DFT results

Task: estimate the r2SCAN-D4//ωB97X-D3(BJ) result for gaseous Te(NMe2)⁺ (singlet, cation of: (dimethylamido)tellurium).
Answer: electronic energy of the triplet relative to the singlet 0.07 eV

Q: What does harmonic transition-state theory on rev-vdW-DF2 give for the elementary step CH2C(C)CCHCHC* + * → CCHCHC* + CH2CC* on Ru(0001) (remark: this method missed its lab check on barriers)?
A: The log10 of the forward rate constant in s⁻¹ (200 °C) is 6.3, the log10 of the forward rate constant in s⁻¹ (300 °C) is 7.6, the log10 of the forward rate constant in s⁻¹ (400 °C) is 8.5 and the log10 of the backward rate constant in s⁻¹ (300 °C, per site at unit coverages) is 3.4.

Task: estimate the HSE06 on r2SCAN geometries result for an O atom (bonded to 1 In and 3 Zn; 3.21 Å from the defect) at an O vacancy holding two H (charge 0; as two H on metals; the missing O was bonded to 2 In and 2 Zn; nearest metals Zn at 1.9 Å, Zn at 2.3 Å, In at 2.4 Å, In at 2.6 Å and Zn at 2.7 Å) in amorphous In-Zn oxide (In:Zn = 1:3) (remark: such values missed their lab check; a learned potential made the glass; includes a lasting rearrangement of the glass).
Answer: quadrupole coupling C_Q of ¹⁷O -1.91 MHz

Task: estimate the ωB97X-D3(BJ) result for an intermediate of the gas-phase ligand exchange Pt(CH3)2(cod) + Si2H6 → PtH(CH3)(cod) + CH3SiH2SiH3 (singlet, whose only reacting bonds are the old Pt-C and the new Pt-H; cod: 1,5-cyclooctadiene).
Answer: entropy at 298 K and 1 bar relative to the separated reactants -173.1 J/(mol K), Pt-Si distance (additional bond between the two reactants) 2.30 Å, Pt-Si Mayer bond order (additional bond between the two reactants) 0.88 and total Hirshfeld charge on the first reactant's atoms 0.20 e

Task: estimate the r²SCAN result for a Ge•(Si₂Ge) dangling bond near the relaxed Si0.5Ge0.5(001)/SiO2 boundary (within Si0.5Ge0.5, 1.4 Å from interface no. 1) (remark: one site in one model; the same calculation in HSE06 failed its lab check on Si and SiC).
Answer: effective correlation energy U (charge 0) 0.59 eV

Q: What does r2SCAN+rVV10 give for the reaction AlCl3* + NH3(g) → AlCl3(NH3)* at a top Al atom (originally bonded to 3 O) on bare amorphous Al2O3 (1.11 nm² cell) (remark: not checked against measurements; a state may be metastable; one patch of a glass that a learned potential made)?
A: The reaction energy of the ligand's uptake is -1.26 eV.

Task: estimate the GGA-PBEsol result for rock salt Zn0.67Mg0.33O with Be on 8.33% of the cation sites (stress-free, one quasi-random Zn28Mg16Be4O48 cell) (remark: the same calculation in r2SCAN+rVV10 missed its lab check).
Answer: energy relative to the wurtzite phase 119.7 meV per formula unit

Task: estimate the B2GP-PLYP-D3(BJ)//ωB97X-D3(BJ) result for the gas-phase dissociation BMe2I → BMe2 + I (remark: not checked against measurements).
Answer: bond dissociation energy at 0 K 3.66 eV